DFT results

[DFT-LDA] NbOIBr (space group #1) (remark: doubtful): excess enthalpy over a mechanical mixture of C2 NbOBr₂ and C2 NbOI₂ = 4.456 meV per atom